Formula & System & Theory & Remark & Density [g/cm^3] \\
\hline
amorphous Mo$_{72}$Si$_{18}$N$_{10}$ (a-Mo$_{72}$Si$_{18}$N$_{10}$) & structure obtained by quenching the liquid & DFT-PBEsol & a learned potential made the glass & 8.89 \\